Computed values

## uranium oxide selenide [P4/nmm], (1 0 0) slab, 5.7 Å thick
MS0 results
largest atomic spin magnetic moment: 2.143 μB

## Zr2MoSi6 [C222], (001) surface, 6.7 Å film
HISS+SOC results
calculated energy gap: 0.00 eV

## HgGeSe [P3m1], Ga substituting for Hg, 25% Ga
OFR2 results
density of states within about 0.4 eV of the Fermi energy: 0.289 states/eV per atom

## BiPd4As3 [Imm2]
HSE results
calculated energy gap: 0.00 eV

## strontium scandate [Fd-3m]
r²SCAN results
lattice constant a: 9.256 Å

## InBiSe3 [Pnma], (0 1 0) slab, 8.2 Å thick
PET-MAD-S 1.6 (machine-learned potential) results
surface energy per unit area: 0.30 J/m²

## YLa2SbP [Pmc2_1]
GGA-PBEsol results
volume: 27.4 Å3/atom

## V3Ta4 [P6/mmm], neutral vanadium-on-Ta antisite defect (14-fold site), 28-site supercell
vdW-DF3-opt2 results
density of states within about 0.4 eV of the Fermi energy: 1.108 states/eV per atom